Computed values

DFT-PBEsol gives the (001) surface of IrRu2NiGe2 (space group P-4m2) (18.7 Å film) (remark: doubtful: it includes the strain energy of another functional's geometry) a surface energy σ of 1.80 J/m².

PET-MAD-S 1.6 (machine-learned potential) predicts that the (100) surface of In3AsSb2 (space group I-4m2) (6.8 Å film) has a surface energy σ of 0.51 J/m².